Formula  Space group  Case  Method  Phonon thermal conductivity (κ_ph) [W m-1 K-1]  Isotopically pure lattice thermal conductivity [W m-1 K-1]  κ_lat (grain size 100 nm) [W m-1 K-1]  Lattice heat diffusivity [mm²/s]  Volumetric heat capacity at constant volume [MJ/(m³ K)]  Heat-capacity-weighted mean anharmonic linewidth relative to frequency (%)
half-Heusler TiNiGe  F-43m  at 300 K  r2SCAN  26  30  15  10  2.53  0.31